Crystal & Space group & Case & Functional & Remark & Mean electron effective mass [m_e] \\
\hline
LiTiRhPb & F-43m & - & revTPSS & doubtful & 4.31 \\
Li2CdGeSe2Te2 & Fmm2 & - & r²SCAN & - & 0.27 \\
ZrS3 & P21/m & -1.5% uniaxial strain along [001] & r2SCAN+D3(BJ) & - & 0.85 \\
tetragonal AgGaS2 & - & -0.8% biaxial strain in the (110) plane & GGA-PBEsol & - & 0.14 \\